Calculated properties

| Compound | Symmetry | Case | Method | Result |
|---|---|---|---|---|
| HfGeTe4 | Cmc2_1 | - | r2SCAN+rVV10 | exfoliation energy per unit area 22.7 meV/Å² |
| ZrTe3 | P21/m | - | vdW-DF3-opt2 | exfoliation energy per unit area 25.9 meV/Å² |
| NbS2ICl | P-1 | - | r2SCAN+rVV10 | exfoliation energy per unit area 14.8 meV/Å² |
| ordered WOBr0.5Cl1.5 | Cm | - | r2SCAN+rVV10 | exfoliation energy per unit area 16.0 meV/Å² |
| Sb2O2(SO4) | C2 | orbitals: O S Sb | r2SCAN+D4 | exfoliation energy per unit area 15.2 meV/Å²; O s contribution to the monolayer valence band maximum 1 %; O p contribution to the monolayer valence band maximum 52 %; S s contribution to the monolayer valence band maximum 0.0 %; S p contribution to the monolayer valence band maximum 0.0 %; Sb s contribution to the monolayer valence band maximum 18 % |
| BiSBr | P3m1 | - | r2SCAN+D4 | exfoliation energy per unit area 11.8 meV/Å² |
| alpha-SnO | P4/nmm | - | r2SCAN+rVV10 | exfoliation energy per unit area 30.5 meV/Å² |
| tetragonal BiOI | P4/nmm | - | r2SCAN+rVV10 | exfoliation energy per unit area 17.1 meV/Å² |
| Cd7Se6Cl2 | P-4m2 | - | r2SCAN+rVV10 | exfoliation energy per unit area 17.5 meV/Å² |
| ScTeI | Pmmn | orbitals: I Sc Te | r2SCAN+D4 | exfoliation energy per unit area 11.4 meV/Å²; I s contribution to the monolayer valence band maximum 0.0 %; I p contribution to the monolayer valence band maximum 20 %; Sc s contribution to the monolayer valence band maximum 0.0 %; contribution of scandium d orbitals to the top of the valence band of an isolated single layer 11 %; Te s contribution to the monolayer valence band maximum 0.0 % |
| Nb2CCl2 | R-3m | - | r2SCAN+rVV10 | exfoliation energy per unit area 18.9 meV/Å² |
| InBr3 | C2/m | - | vdW-DF-cx | exfoliation energy per unit area 13.0 meV/Å² |
| NbBS | P-3m1 | - | r2SCAN+rVV10 | exfoliation energy per unit area 24.0 meV/Å² |
| InCl | Cmcm | - | r2SCAN+rVV10 | exfoliation energy per unit area 20.4 meV/Å² |
| alpha-SnSe | Pnma | - | vdW-DF-cx | exfoliation energy per unit area 37.2 meV/Å² |
| ScSeCl | P3m1 | - | rev-vdW-DF2 | exfoliation energy per unit area 15.6 meV/Å² |
| TaS3 | P2_1/m | - | vdW-DF3-opt2 | exfoliation energy per unit area 28.1 meV/Å² |
| CuAuH2S2 | Cmme | - | r2SCAN+D4 | exfoliation energy per unit area 22.6 meV/Å² |
| Ta2BSe2 | P-3m1 | - | optB86b-vdW | exfoliation energy per unit area 26.2 meV/Å² |
| GaTeI | P3m1 | - | r2SCAN+D4 | exfoliation energy per unit area 13.0 meV/Å² |
| MoO3-II | P2_1/m | - | r2SCAN+D4 | exfoliation energy per unit area 20.5 meV/Å² |
| CdCl | C2/m | - | r2SCAN+rVV10 | exfoliation energy per unit area 17.3 meV/Å² |
| Ca2N | P-3m1 | - | r2SCAN+rVV10 | exfoliation energy per unit area 76.2 meV/Å²; exfoliation energy per unit area without the van der Waals term 68.8 meV/Å² |
| Ca2Pd | I4/mmm | - | r2SCAN+rVV10 | exfoliation energy per unit area 72.6 meV/Å²; exfoliation energy per unit area without the van der Waals term 63.1 meV/Å² |